Computed values

Na2CrFeF6 (space group C2/m, monoclinic), -3% biaxial strain in (001), no Poisson relaxation by CHGNet 0.3.0 (machine-learned potential) -> ΔE vs. the undeformed cell 7.293 meV atom⁻¹, average in-plane stress (σxx + σyy)/2 (tensile > 0) -3.436 GPa
ordered Mg0.8Zn0.2O (space group R-3m, rhombohedral), -1.5% [0001] uniaxial strain by DFT-PBEsol -> ΔE vs. the undeformed cell 2.170 meV atom⁻¹, uniaxial normal stress (compression negative) -4.646 GPa
MgSn3Zn2O6 (space group Pm, monoclinic), under biaxial strain of -0.5% in the (001) plane by MACE-MPA-0+D3(BJ) (machine-learned potential) -> ΔE vs. the undeformed cell 0.243 meV atom⁻¹, average in-plane stress (σxx + σyy)/2 (tensile > 0) -0.514 GPa
In2GaAlAs2P2 (space group Pmm2), +4.5% shear strain between [100] and [010] by PET-OMat-S (machine-learned potential) -> ΔE vs. the undeformed cell 3.632 meV atom⁻¹, shear component of the stress tensor 1.028 GPa
FePt2Ni (space group P4/mmm, tetragonal), +1.2% [001] uniaxial strain by EAM (force field) -> ΔE vs. the undeformed cell 0.306 meV atom⁻¹, uniaxial normal stress (compression negative) 0.671 GPa
CsAg3O2 (space group P-3m1, trigonal), under biaxial strain of +1.6% in the (0001) plane by DFT-PBE -> ΔE vs. the undeformed cell 1.382 meV atom⁻¹, average in-plane stress (σxx + σyy)/2 (tensile > 0) 0.518 GPa
SnGeSeTe (space group Pmm2), +0.75% biaxial strain in the (001) plane by DFT-PBE -> ΔE vs. the undeformed cell 0.856 meV atom⁻¹, average in-plane stress (σxx + σyy)/2 (tensile > 0) 0.628 GPa
PrYAl4 (space group F-43m, cubic), under biaxial strain of +2% in the (001) plane by MACE-MPA-0 (machine-learned potential) -> ΔE vs. the undeformed cell 7.596 meV atom⁻¹, average in-plane stress (σxx + σyy)/2 (tensile > 0) 2.814 GPa
TiCr3O6 (space group R3, rhombohedral), shear strain of +3% between the [1-100] and [0001] directions by PET-OMat-S (machine-learned potential) -> ΔE vs. the undeformed cell 2.852 meV atom⁻¹, shear component of the stress tensor 2.927 GPa
InGaO3 (space group Cm, monoclinic), -1.6% [001] uniaxial strain by CHGNet 0.3.0 (machine-learned potential) -> ΔE vs. the undeformed cell 0.785 meV atom⁻¹, uniaxial normal stress (compression negative) -1.180 GPa
ordered Ga1.5Al0.5O3 (space group Cm, monoclinic), shear strain of +1.5% between the [100] and [010] directions by SevenNet-0 (machine-learned potential) -> ΔE vs. the undeformed cell 0.652 meV atom⁻¹, shear component of the stress tensor 1.320 GPa
TiWO5 (space group Pmn21, orthorhombic), under biaxial strain of +1% in the (001) plane by MACE-MPA-0 (machine-learned potential) -> ΔE vs. the undeformed cell 2.286 meV atom⁻¹, average in-plane stress (σxx + σyy)/2 (tensile > 0) 2.563 GPa